First-principles data

formula, case, method, remark, result
HOCl + GeH(OH)(SiH3)2 → HCl + GeH(OH)(SiH3)(OSiH3) (in water), "pure water as a continuum only, non-dissociated solutes at 1 mol/L", PBE0-D3(BJ)/SMD//B3LYP-D4, checked against only a few measurements, Gibbs energy of reaction at 25 °C -341.8 kJ/mol
aqueous reaction Si(OH)2(OSiH3)(C(CH3)3) + H3PO4 → Si(OH)2(C(CH3)3)(OP(O)(OH)2) + SiH3(OH), "pure water as a continuum only, non-dissociated solutes at 1 mol/L", LC-ωPBE-D3(BJ)/SMD//B3LYP-D4, checked against only a few measurements, Gibbs energy of reaction at 25 °C 6.4 kJ/mol
reaction between CH3C(O)OOH and Si(OH)3(Si(GeH3)(SiH3)2) forming CH3COOH and Si(OH)3(OSi(GeH3)(SiH3)2) in aqueous solution, "pure water as a continuum only, non-dissociated solutes at 1 mol/L", DLPNO-CCSD(T)/CBS//B3LYP-D4 plus ωB97M-V/SMD solvation, checked against only a few measurements, Gibbs energy of reaction at 25 °C -523.2 kJ/mol
formation of P(O)(OH)2(OCd(OH)(H2O)2) and SeH2 from H3PO4 and Cd(OH)(SeH)(H2O)2 in water, "pure water as a continuum only, non-dissociated solutes at 1 mol/L", ωB97M-V/C-PCM//B3LYP-D4, checked against only a few measurements, Gibbs energy of reaction at 25 °C 30.6 kJ/mol
the aqueous reaction H2O + H16GeSi9 (SMILES [SiH2]1[SiH]2[SiH2][SiH]3[SiH2][SiH]1[SiH2][SiH]([SiH2]2)[GeH2]3) → H18GeOSi9 (SMILES [OH][GeH2][SiH]1[SiH2][SiH]2[SiH2][SiH2][SiH2][SiH]([SiH2]2)[SiH2]1), "undissociated molecules at 1 mol/L in pure water, no explicit solvent", ωB97M-V/C-PCM//B3LYP-D4, checked against only a few measurements, Gibbs energy of reaction at 25 °C 48.5 kJ/mol
HF + Cd(OH)(TeH)(H2O)2 → CdF(OH)(H2O)2 + TeH2 (in water), "pure water as a continuum only, non-dissociated solutes at 1 mol/L", ωB97M-V/SMD//B3LYP-D4, checked against only a few measurements; the continuum hydrates HF too weakly, Gibbs energy of reaction at 25 °C 54.8 kJ/mol; electronic energy of reaction 67.6 kJ/mol
HBr + Cd(OH)(SeH)(H2O)2 → CdBr(OH)(H2O)2 + SeH2 (in water), "pure water as a continuum only, non-dissociated solutes at 1 mol/L", ωB97M-V/SMD//B3LYP-D4, checked against only a few measurements, Gibbs energy of reaction at 25 °C -48.2 kJ/mol; electronic energy of reaction -48.5 kJ/mol
HCl + Hf(OH)3(OHfF3) → HfF3Cl + Hf(OH)4 (in water), "pure water as a continuum only, non-dissociated solutes at 1 mol/L", DLPNO-CCSD(T)/CBS//B3LYP-D4 plus ωB97M-V/SMD solvation, checked against only a few measurements, Gibbs energy of reaction at 25 °C 2.7 kJ/mol
HF + GeH2F(SiH3) → GeH2F2 + SiH4 (in water), "pure water as a continuum only, non-dissociated solutes at 1 mol/L", ωB97M-V/SMD//B3LYP-D4, checked against only a few measurements; the continuum hydrates HF too weakly, Gibbs energy of reaction at 25 °C -60.2 kJ/mol; electronic energy of reaction -52.4 kJ/mol
HF + GeF2(OH)(OSiH3) → SiH3(OH) + GeF3(OH) (in water), "pure water as a continuum only, non-dissociated solutes at 1 mol/L", DLPNO-CCSD(T)/CBS//B3LYP-D4 plus ωB97M-V/SMD solvation, checked against only a few measurements; the continuum hydrates HF too weakly, Gibbs energy of reaction at 25 °C -6.9 kJ/mol
HF(aq) + Ga(OH)2(NHGaF2(H2O))(H2O)(aq) → Ga(OH)2(NH2)(H2O)(aq) + GaF3(H2O)(aq), "pure water as a continuum only, non-dissociated solutes at 1 mol/L", ωB97M-V/SMD//B3LYP-D4, checked against only a few measurements; the continuum hydrates HF too weakly, Gibbs energy of reaction at 25 °C -34.6 kJ/mol; electronic energy of reaction -17.2 kJ/mol
the aqueous reaction H3PO4 + Si(OH)3(OSi(OH)(OSi(OH)3)2) → Si(OH)(OSi(OH)3)2(OP(O)(OH)2) + Si(OH)4, "undissociated molecules at 1 mol/L in pure water, no explicit solvent", LC-ωPBE-D3(BJ)/SMD//B3LYP-D4, checked against only a few measurements, Gibbs energy of reaction at 25 °C 1.0 kJ/mol